Calculations on the Ti₃Se₄Br₂(001) surface (C2/m, monoclinic) (slab: large) with RPBE yield a ΔE_N₂* (RPBE) of -0.01 eV.